Computed values

* cluster of 2 Ag atoms on TiN(111) where the next N layer is replaced in full by NH, prior to any reaction with the substrate: RPBE (remark: the same calculation in r2SCAN+rVV10 missed its lab check; the flat form may be barely stable, or a saddle; an idealized termination) energy of the heaped or upright form less the flat-lying form -0.01 eV